With r2SCAN, we obtain for the (001) surface of Ca2Pd2In3 (C2/m) (13.6 Å film) a N(E) within ~0.2 eV of EF of 0.616 states/eV per atom. Calculations on Bi2Fe(101) (I4/mcm) (6.5 Å thick film) with HSE12 yield a N(E) within ~0.2 eV of EF of 0.330 states/eV per atom and a spin polarisation in the vicinity of the Fermi level of 4.43 %. With LDA, we obtain for the (10-11) surface of Pt3Zn2 (R-3m) (7.3 Å film) a N(E) within ~0.2 eV of EF of 0.576 states/eV per atom. Calculations on CaIn2Pt4Y(11-20) (P-6m2) (9.1 Å thick film) with HSE12 yield a N(E) within ~0.2 eV of EF of 0.328 states/eV per atom. With r2SCAN, we obtain for As2GaIn(110) (Amm2) (8.7 Å thick film) a N(E) within ~0.2 eV of EF of 0.264 states/eV per atom. Calculations on an isolated sheet of Br2La (R3m) (N = 4 layers) with vdW-DF-C09 yield a N(E) within ~0.2 eV of EF of 1.417 states/eV per atom. Calculations on GeRhSc(010) (Pnma) (4.1 Å thick film) with EV93 yield a N(E) within ~0.2 eV of EF of 0.822 states/eV per atom. Calculations on CuNb3Ru4 (I4/mmm) with HSE06 yield a N(E) within ~0.2 eV of EF of 0.190 states/eV per atom. With HSE12, we obtain for BaLa2Se3(10-10) (P-3m1) (3.8 Å thick film) a N(E) within ~0.2 eV of EF of 0.687 states/eV per atom. With r2SCAN, we obtain for BNi2Pt (Cmcm) a N(E) within ~0.2 eV of EF of 0.527 states/eV per atom. With HSE06, we obtain for AuBaPd2(10-10) (R-3m) (6.7 Å thick film) a N(E) within ~0.2 eV of EF of 0.263 states/eV per atom. With r2SCAN+rVV10, we obtain for HfSi4Ti3(110) (Pmc21) (8.3 Å thick film) a N(E) within ~0.2 eV of EF of 0.657 states/eV per atom. With BEEF-vdW, we obtain for Mo4Sc3(100) (I4/mmm) (4.8 Å thick film) a N(E) within ~0.2 eV of EF of 1.604 states/eV per atom. With vdW-DF2, we obtain for Fe7Mn(100) (I4/mmm) (7.9 Å thick film) a N(E) within ~0.2 eV of EF of 1.083 states/eV per atom, a spin polarisation in the vicinity of the Fermi level of 15.54 % and a largest single-site spin moment (m_max) of 2.514 μ_B. With HSE06, we obtain for the (100) surface of LaNi2BiAs (P4/nmm) (8.8 Å film) (remark: doubtful: the cells may differ in a second way, such as a distortion that only some of them made, so their differences needn't come from the stated change) a N(E) within ~0.2 eV of EF of 0.449 states/eV per atom. With r2SCAN+rVV10, we obtain for Pd3S2(10-11) (R32) (8.7 Å thick film) a N(E) within ~0.2 eV of EF of 0.443 states/eV per atom.